| compound | space group | functional | result |
|---|---|---|---|
| GaRhZr6 | R-3, rhombohedral | r2SCAN | mean imaginary part of the interband dielectric function from 800 to 2500 nm 56 |
| Sr2PtSn6 | Amm2 | r2SCAN | unscreened Drude plasma energy 4.43 eV; minimum Drude plasma frequency over polarization directions 1.62 eV; lowest bulk plasmon energy 12.49 eV; plasmonic FOM (−Re ε/Im ε) at 633 nm 0.15; absorptance averaged over the solar spectrum in the opaque limit 39 %; visible light transmittance of a 10 nm film 30 % |
| CaLa2In | P4/mmm | r2SCAN | real part of the dielectric function at 633 nm -4.4; imaginary part of the dielectric function at 633 nm 16 |
| CaIn2Zn9 | R-3m, rhombohedral | r2SCAN | atomic volume 17 Å³ per atom |
| C15H20BrNO3 | P21 | r²SCAN+rVV10 | closest H–O contact distance 0.98 Å; closest H–N contact distance 1.04 Å; closest C–H contact distance 1.08 Å; closest C–O contact distance 1.24 Å; shortest C–C distance 1.34 Å; closest O–N contact distance 1.39 Å |
| BeMoN2 | P63mc, hexagonal | r2SCAN | energy separation ΔE to the next valence band 1.14 eV |
| Na3Tb3ZrS8 | R-3m | r2SCAN | closest Zr–S contact distance 2.60 Å; closest Tb–S contact distance 2.74 Å; closest Na–S contact distance 2.90 Å |
| ZrMnSb2 | C2/m | r2SCAN | per-atom electron population of the occupied Zr(4d) states 3.2; occupied Zr 4d band center relative to the Fermi level -2.12 eV; per-atom electron population of the occupied Mn(3d) states 5.6; occupied Mn 3d band center relative to the Fermi level -3.07 eV; per-atom electron population of the occupied Sb(5s) states 1.7; occupied Sb 5s band center relative to the Fermi level -9.48 eV |